First-principles data

According to DFT-HSE06, AlAu3 [Pm-3m] has a volume of 17 A^3/atom.